| formula | method | remark | result |
|---|---|---|---|
| gas-phase reaction SiBr$_{4}$ + HN(CH$_{3}$)$_{2}$ → SiBr$_{3}$N(CH$_{3}$)$_{2}$ + HBr | PW6B95-D3(BJ)//ωB97X-D3(BJ) | - | reaction enthalpy at 298 K 5.9 kJ/mol |
| gas-phase ligand-exchange reaction InF3 + SnCl4 → InClF2 + SnCl3F | ωB97M-V//ωB97X-D3(BJ) | not checked against measurements | reaction enthalpy at 298 K -30.2 kJ/mol; Gibbs energy of reaction at 100 °C and 1 bar -37.9 kJ/mol; Gibbs energy of reaction at 200 °C and 1 bar -40.0 kJ/mol; Gibbs energy of reaction at 300 °C and 1 bar -42.1 kJ/mol; Gibbs energy of reaction at 400 °C and 1 bar -44.3 kJ/mol |